{"compound": "TiIr2Ga", "space_group": "Fm-3m", "method": "HSE12", "D(E) averaged from about 0.2 eV below to about 0.2 eV above EF [states/eV per atom]": 0.724, "average band velocity magnitude at EF [10⁵ m/s]": 2.924}
{"compound": "intermetallic TaNbCu3Al3", "space_group": "P4mm", "system": "+3% biaxial strain in the (001) plane, other dimensions held", "method": "HSE06", "D(E) averaged from about 0.2 eV below to about 0.2 eV above EF [states/eV per atom]": 0.370, "E(ε) − E(0) [meV atom⁻¹]": 25.56, "⟨σ∥⟩ (tension positive) [GPa]": 8.476}
{"compound": "intermetallic Er2Ni2Sn", "space_group": "Immm", "system": "on the lattice of Y2Ni2Sn", "method": "PBEsol", "D(E) averaged from about 0.2 eV below to about 0.2 eV above EF [states/eV per atom]": 3.020, "spin polarization near EF [%]": -81.82, "max. atomic spin moment ms [μB]": 2.542}
{"compound": "palladium platinum hydride PdPtH6", "space_group": "R-3", "system": "-0.8% biaxial strain in the (10-10) plane", "method": "LDA", "D(E) averaged from about 0.2 eV below to about 0.2 eV above EF [states/eV per atom]": 0.134, "E(ε) − E(0) [meV atom⁻¹]": 0.092, "⟨σ∥⟩ (tension positive) [GPa]": -0.439}
{"compound": "titanium niobium selenide TiNbSe4", "space_group": "P2/m", "method": "vdW-DF3-opt2", "D(E) averaged from about 0.2 eV below to about 0.2 eV above EF [states/eV per atom]": 0.505}
{"compound": "MnP-type PdSi", "space_group": "Pnma", "system": "-1% biaxial strain in the (001) plane", "method": "LDA", "D(E) averaged from about 0.2 eV below to about 0.2 eV above EF [states/eV per atom]": 0.272, "E(ε) − E(0) [meV atom⁻¹]": 2.164, "⟨σ∥⟩ (tension positive) [GPa]": -2.399}
{"compound": "scandium niobium nitride Sc3NbN4", "space_group": "Cmmm", "method": "PBEsol", "D(E) averaged from about 0.2 eV below to about 0.2 eV above EF [states/eV per atom]": 0.240, "Hill-averaged shear modulus GH [GPa]": 181.4, "E_VRH [GPa]": 436.6, "Poisson's ratio from the Hill-averaged bulk and shear moduli": 0.203, "vL (polycrystal) [km s⁻¹]": 9.461, "polycrystalline shear wave velocity [km s⁻¹]": 5.775}
{"compound": "titanium germanide TiGe", "space_group": "P63/mmc", "method": "PBEsol", "D(E) averaged from about 0.2 eV below to about 0.2 eV above EF [states/eV per atom]": 0.556, "average band velocity magnitude at EF [10⁵ m/s]": 3.088}
{"compound": "In5PAs2Sb2", "space_group": "C2/m", "system": "+2.25% shear strain between [001] and [010]", "method": "r2SCAN+SOC", "D(E) averaged from about 0.2 eV below to about 0.2 eV above EF [states/eV per atom]": 0.453}
{"compound": "MgZr3Cu2NiAl2", "space_group": "Amm2", "method": "WC", "D(E) averaged from about 0.2 eV below to about 0.2 eV above EF [states/eV per atom]": 0.685}
{"compound": "intermetallic PdNi2Al", "space_group": "P4/mmm", "system": "at 7.5 GPa", "method": "LDA (VWN)", "D(E) averaged from about 0.2 eV below to about 0.2 eV above EF [states/eV per atom]": 1.019, "average band velocity magnitude at EF [10⁵ m/s]": 2.458, "spin polarization near EF [%]": -19.00, "max. atomic spin moment ms [μB]": 0.197}
{"compound": "intermetallic RhAg4", "space_group": "I4/m", "system": "+1.2% uniaxial strain along [001]", "method": "r2SCAN+rVV10", "D(E) averaged from about 0.2 eV below to about 0.2 eV above EF [states/eV per atom]": 0.427}